First-principles data

We ran PBEsol on Ca2Au3Si (space group Pmm2) and found that its near-Fermi-level density of states (DOS, window half-width ≈ 0.2 eV) is 0.378 states/eV per atom, its Hill shear modulus is 29.58 GPa, its modulus of elasticity (Hill average) is 77.74 GPa, its direction-averaged Drude plasma frequency is 5.107 eV, its product of resistivity and electron mean free path, averaged over directions is 14.57 10⁻¹⁶ Ω m² and its Hill-averaged Poisson ratio is 0.314.

We ran r2SCAN on NaCeS2 (space group R-3m) (in the unit cell of NaCeSe2) and found that its net magnetic moment μ is 0.25 μB per atom.

When Cs2MgH4 (space group I4/mmm) (+2.4% biaxial strain in the (100) plane, other dimensions held) is calculated with r2SCAN, the average nearest-neighbour interatomic distance is 2.329 angstrom, the shortest Mg–neighbor distance in the first coordination shell is 1.946 angstrom and the largest Mg–ligand distance in the first coordination shell is 2.198 angstrom.

We ran SevenNet-0 (machine-learned potential) on Rb2NaIrO6 (space group Fm-3m) and found that its aggregate compressional wave velocity V_P is 3.479 km s⁻¹, its transverse elastic wave velocity in the polycrystal is 1.846 km s⁻¹ and its elastic Debye temperature θ_D is 245.0 K.